| Compound | Space group | System | Method | Remark | Result |
|---|---|---|---|---|---|
| WSeTe | - | two-dimensional crystal, uniaxial Δa/a0 = -0.5%, with a the shortest lattice vector | PET-MAD-S 1.6 (machine-learned potential) | - | energy relative to the unstrained structure 0.207 meV per atom; 2D uniaxial stress σ (positive in tension) -0.392 N/m |
| TaLa3O7 | Cmmm | under biaxial strain of -0.5% in the (001) plane | PBE | - | energy relative to the unstrained structure 0.625 meV per atom; average in-plane stress (tensile positive) -1.062 GPa |
| Ta2AgLiO6 | R3 | under biaxial strain of -2% in the (0001) plane | PBE | - | energy relative to the unstrained structure 6.997 meV per atom; average in-plane stress (tensile positive) -4.450 GPa |
| Sc5N4P | C2/m | -1.5% uniaxial strain along [010] | PET-OMAD-S (machine-learned potential) | - | energy relative to the unstrained structure 2.229 meV per atom; longitudinal stress in uniaxial tension (+) or compression (−) -3.878 GPa |
| In2Al2BAs5 | Cm | -1% biaxial strain in the (001) plane | PBEsol | - | energy relative to the unstrained structure 1.672 meV per atom; average in-plane stress (tensile positive) -1.177 GPa |
| Zn5S3Se2 | R3m | +4.5% [0001]/[1-100] shear strain | Stillinger-Weber (force field) | - | energy relative to the unstrained structure 4.345 meV per atom; σ_shear 1.484 GPa |
| MgZn3O4 | P-43m | +1.5% uniaxial strain along [001] | PBE | - | energy relative to the unstrained structure 0.500 meV per atom; longitudinal stress in uniaxial tension (+) or compression (−) 0.938 GPa |
| w-boron nitride | P6_3mc | under biaxial strain of +1% in the (0001) plane | GFN1-xTB (tight binding) | - | energy relative to the unstrained structure 3.821 meV per atom; average in-plane stress (tensile positive) 10.16 GPa |
| GeSiN2O | Cm | +3% axial strain in the [010] direction | PBE | doubtful | energy relative to the unstrained structure 7.264 meV per atom |
| Nb6BiSb | Pm-3 | -1% biaxial strain in the (001) plane | PET-OMAD-S (machine-learned potential) | - | energy relative to the unstrained structure 3.827 meV per atom; average in-plane stress (tensile positive) -3.355 GPa |
| HfZrTiGeO8 | I-4 | +3% biaxial strain in the (001) plane | PET-OMAD-S (machine-learned potential) | - | energy relative to the unstrained structure 25.73 meV per atom; average in-plane stress (tensile positive) 12.61 GPa |
| CuLi2TeS3I | Cm | under biaxial strain of -1% in the (010) plane | PET-OMat-S (machine-learned potential) | - | energy relative to the unstrained structure 0.806 meV per atom; average in-plane stress (tensile positive) -0.562 GPa |